* ZrNbMn2Ge2 in P4mm: v2-sregTM electronic DOS in a window of about ±0.2 eV centered on the Fermi energy 0.527 states/eV per atom, spin polarisation in the vicinity of the Fermi level -29.60 %, maximum site-projected spin moment 2.272 Bohr magnetons
* LaRh2O6 in P-31m, (10-10) biaxial strain, ε = +2.4%: DFT-PBEsol electronic DOS in a window of about ±0.2 eV centered on the Fermi energy 0.535 states/eV per atom, spin polarisation in the vicinity of the Fermi level -5.24 %, maximum site-projected spin moment 0.750 Bohr magnetons, E_strain 6.978 meV/atom, average of the two in-plane principal stresses (tension taken as positive) 3.820 GPa
* CSe2 (carbon diselenide) in P4_2/mnm, external pressure of 2 GPa: HSE06+D3 (remark: without LO-TO splitting) highest Γ-point phonon frequency 1312 cm-1
* RhMnNi2Se8 in C2/m: PBEsol+DMFT (remark: not the ground state) largest persistent d-electron local moment in the paramagnet 3.147 Bohr magnetons, instantaneous d-shell moment (maximum over sites) 3.390 Bohr magnetons, quasiparticle mass renormalisation 1.755
* Na2ScBiSe2S2 in P2/m, (001) biaxial strain, ε = +1.5%: SevenNet-0+D3(BJ) (machine-learned potential) V/N 23 Å^3/atom
* HfTiVSe6 in Cm, +3% strain applied along the [010] axis: r²SCAN+D3(BJ) electronic DOS in a window of about ±0.2 eV centered on the Fermi energy 0.361 states/eV per atom, spin polarisation in the vicinity of the Fermi level 60.92 %, maximum site-projected spin moment 1.483 Bohr magnetons, E_strain 5.273 meV/atom, tension-positive uniaxial stress 2.452 GPa
* Sr6TaS8 in Fm-3m: DFT-PBEsol electronic DOS in a window of about ±0.4 eV centered on the Fermi energy 0.419 states/eV per atom
* K4ThSe4 in C2/m: DFT-HSE06 average first-shell bond length around the Se site 3.138 Å
* Sr2SnO4 (strontium orthostannate) in P2_1/c, +1.6% strain applied along the [010] axis: DFT-PBEsol (remark: doubtful) orientationally averaged effective hole mass (harmonic average) 3.377 m_0
* BaMg2Si2O7 in C2/c, +2% strain along [100], no Poisson relaxation: DFT-PBEsol computed lowest direct bandgap 4.641 eV
* C5H4N2O3Se2 in P-1, external pressure of 2 GPa: HSEsol computed lowest direct bandgap 3.127 eV
* TaW6Cu in P4/mmm: r²SCAN+rVV10 ΔE_f 0.2 eV per atom